First-principles data

We ran r2SCAN+rVV10 on the (001) surface of LaSb3S6 in P21/m and found that its surface formation energy is 0.3 J m-2.
When the (001) surface of Ag2Se in P21/c is calculated with DFT-r2SCAN, the surface formation energy is 0.2 J m-2.